First-principles data

crystal  case  theory  remark  only stable charge state within the gap of amorphous InGaZnO<sub>4</sub> [e]
Cl-decorated O vacancy near the interface of amorphous SiO<sub>2</sub> on amorphous InGaZnO<sub>4</sub> (interface model 2)  6.6 Å into the amorphous InGaZnO4 from interface 1  HISS  one site in one model; shallow levels aren't counted  1
Si replacing Ga, plus added H, near the interface of an amorphous Al<sub>2</sub>O<sub>3</sub> layer on amorphous InGaZnO<sub>4</sub>  2.1 Å into the amorphous InGaZnO4 from interface 1  HSE06  one site in one model; shallow levels aren't counted  2
an O vacancy near the interface of amorphous HfO2 on amorphous InGaZnO4  2.4 Å into the amorphous InGaZnO4 from interface 1, at a site bonded to 1 Ga + 2 In + 1 Zn  HSE06  one site in one model; shallow levels aren't counted; includes a wider rearrangement of the stack; a lower structure may be missing  2